First-principles data

| crystal | space group | system | experimental value | functional | remark | result |
|---|---|---|---|---|---|---|
| orthorhombic HfCrSi (hafnium chromium silicide) | Pnma | (0 0 1) surface plane, film 11.7 angstroms in thickness | - | vdW-DF2 | - | E_vac − EF 4.5 eV |
| tetragonal Zr₂ZnIn intermetallic | P4/mmm | (1 1 0) surface plane, film 8.6 angstroms in thickness | - | DFT-LDA | - | E_vac − EF 3.5 eV |
| triclinic La₂W₂O₉ (lanthanum tungsten oxide) | P1̄ | Mo_{La} (site 1 of 2), 1 of 4 replaced | - | r²SCAN | - | net spin magnetic moment per cell 3 μ_B; largest on-site spin moment 1.736 μ_B |
| monoclinic MgHgS₂ (magnesium mercury sulfide) | Cm | (0 1 0) surface plane, film 4.1 angstroms in thickness | - | sX-LDA | - | computed band gap 2.8 eV |
| CdCN2 | R-3m | V substituting for Cd, 6.25% V | - | HSE | - | computed maximum gap around the Fermi energy 2.426 eV; computed highest occupied to lowest unoccupied eigenvalue gap 2.426 eV; net spin magnetic moment per cell 3 μ_B; largest on-site spin moment 2.477 μ_B |
| tetragonal Y₂HfN₃ (yttrium hafnium nitride) | I4/mmm | La_{Y}, 1 of 10 replaced | - | optB88-vdW | - | DOS within ~0.4 eV of EF 0.188 states/eV per atom |
| tetragonal FeCo₃Ni₁₂ intermetallic | P4/mmm | - | - | GGA-PBEsol | - | incompressibility 230 GPa |
| Ti6C5 | - | (110) film, about 9 Å thick, with Zr for the outermost Ti | - | HSE | - | computed band gap 0.0 eV |
| GeTe | P3m1 | sheet, 2 layers | GeTe (R3m): electron affinity 4.2 eV (2e+20 carriers per cm³, from Al-Al2O3-GeTe junction, tunnelling) | r²SCAN+rVV10 | doubtful | CBM depth below vacuum 4.0 eV |
| monoclinic In₄S₃Se₃ | C2 | (1 0 0) surface plane, film 9.8 angstroms in thickness | - | r²SCAN | - | CBM depth below vacuum 5.0 eV |
| tetragonal VNbO₄ (vanadium niobium oxide) | I4̄m2 | N_{O} (next to 1 Nb and 2 V), 1 of 20 replaced | - | r²SCAN+D3(BJ)-ATM | doubtful: the average over energy may be far from the value at the Fermi level itself, and can even change the other way | DOS within ~0.4 eV of EF 0.247 states/eV per atom |
| hexagonal LuAuSi (lutetium gold silicide) | P6̄m2 | (112̄0) surface plane, film 8.5 angstroms in thickness | - | r²SCAN | - | E_vac − EF 4.3 eV |